Simulation summary

formula & space group & theory & D(E) averaged from about 0.4 eV below to about 0.4 eV above E$_F$ [states/eV per atom] \\
\hline
CrGa$_4$ & Im$\bar{3}$m, cubic & DFT (PBE) & 0.140 \\